Computed values

Cr8Ru5 in #166, (10-11)-oriented surface, 3.9 Å thin film by mBEEF => workfunction 4.45 eV
ordered Mg0.125Cd0.125Zn0.75O in #156 by DD-RSH-CAM => calculated largest energy gap near the Fermi level 3.883 eV, calculated E_LUMO − E_HOMO 3.883 eV
CdHg2STe2 in #36, (100)-oriented surface, 13.3 Å thin film by r2SCAN => electron affinity 4.41 eV
ordered Ba0.5Ca0.5P in #187 by MACE-MPA-0 (machine-learned potential) => elastic constant C44 28.76 GPa, Poisson's ratio ν_H in the Hill approximation 0.256, longitudinal sound velocity v_l (polycrystalline) 4.946 km/s, polycrystalline transverse sound velocity 2.834 km/s, Debye temperature derived from elastic moduli 305.9 K
ordered CuAlS0.5Se1.5 in #5 by DD-RSH-CAM => calculated largest energy gap near the Fermi level 3.135 eV, calculated E_LUMO − E_HOMO 3.135 eV
SrMgAlSn2 in #119, Sb dopant on a Sn site, site fraction 1/10 by PBEsol => substitution energy E_sub -0.22 eV
TaRh2Ga in #123, (110)-oriented surface, 4.1 Å thin film by r2SCAN+SOC => calculated E_gap 0.00 eV
Hf2ZrCN2 in #71, (001)-oriented surface, 9.7 Å thin film by r2SCAN => workfunction 2.86 eV
HfZrSnN in #187 by r2SCAN => unit-cell edge length a 3.280 Å, unit-cell edge length c 14.56 Å
Hg3Zn3S4Se2 in #25 by LDA => calculated E_LUMO − E_HOMO 0.091 eV
TaCrAlC in #186, (10-10)-oriented surface, 12.9 Å thin film by r2SCAN (remark: doubtful: the reference from which the result counts may be unsound) => specific surface energy 2.49 J/m2
Na2Li2NpO5 in #8 by HISS => highest spin magnetic moment among all atomic sites 0.938 Bohr magnetons, energy relative to the composition-weighted average of Na4NpO5 and Li4NpO5 in their I4/m forms 26.45 meV per atom
WRh2 in #141 by PBEsol => lowest optical phonon frequency at Γ (imaginary shown as negative) 90.12 cm^-1
MgSc6Ir5 in Immm, (001) surface, 13.7 Å film by r2SCAN => mean nearest-neighbor separation 2.735 Å, extent of the slab's atomic coordinates along the surface normal 11.91 Å, shortest nearest-neighbor distance 2.642 Å
Ti2V2CrC5 in #160 by r2SCAN => near-Fermi-level density of states (DOS, window half-width ≈ 0.4 eV) 0.387 states/eV per atom, spin polarization P close to the Fermi level 14.90 %, highest spin magnetic moment among all atomic sites 1.977 Bohr magnetons
Pb4SnS4Se in #12, neutral O in an interstitial position, 30-atom supercell, elemental reference states by SCAN+rVV10 (remark: doubtful: it includes the strain energy of another functional's geometry) => defect formation enthalpy ΔH_f -0.70 eV